Within LAK with a full core hole on r2SCAN geometries, an O atom (neighbours Zn at 2.04 Å (which has 4 O), In at 2.06 Å (4 O), In at 2.13 Å (4 O); 1.87 Å from the defect) at an O vacancy (charge +2; the missing O was bonded to 4 In; nearest metals In at 2.1 Å, In at 2.2 Å, In at 2.4 Å, In at 2.8 Å and Zn at 3.0 Å) in a-In-Zn-O (cation ratio In:Zn = 1:2) (remark: such values missed their lab check; a learned potential made the glass; includes a lasting rearrangement of the glass) is found to have an O K-edge XANES onset shift (same atom, with defect minus without) of -0.63 eV and an O K-edge absorption centroid shift relative to the same atom without the defect of 0.15 eV.

acetic acid adsorbed on fluorinated monoclinic ZrO2(001), with 7.5 bridging F per nm² (molecularly adsorbed at 0.93 per nm²) was studied in r2SCAN+rVV10, where its net Bader charge of the adsorbate equals 0.03 e and its shift in the local vacuum level above the surface upon adsorption equals -0.78 eV.

Within rev-vdW-DF2//r2SCAN+rVV10, the reaction SiH3CH3(g) → SiH2CH3* + H* (dissociative adsorption; SiH2CH3 goes to the C atom and H to the Si atom) at two bonded surface atoms (bare Si and bare C) on otherwise hydrogen-covered (112̄0) face of 4H-SiC (A_cell = 1.07 nm²) (remark: r2SCAN+rVV10 missed its lab check on barriers) is found to have an E_a (from the adsorbed state) of 0.26 eV, a saddle-point energy relative to the reactant asymptote of -0.31 eV, a barrier ΔE‡ to the back reaction of 2.28 eV and an overall activation energy (maximum energy increase from any state to any later state) of 0.26 eV.

Within DFT (r2SCAN), decohesion between adjacent (100) planes in orthorhombic TiSi (Pnma) (isotypic with FeB, axes ordered b < c < a, fracture between layers 0.96 Å apart, Ti exposed on both fracture faces) (remark: r2SCAN probably overstates the clean faces' magnetism) is found to have an unrelaxed separation energy at an opening displacement of 1.05 Å of 2.657 J/m^2, an unrelaxed separation energy at an opening displacement of 1.4 Å of 3.511 J/m^2, an unrelaxed separation energy at an opening displacement of 1.9 Å of 4.315 J/m^2, an unrelaxed separation energy at an opening displacement of 2.6 Å of 4.887 J/m^2, an unrelaxed separation energy at an opening displacement of 3.6 Å of 5.240 J/m^2 and a decohesion energy for complete rigid separation of 5.427 J/m^2.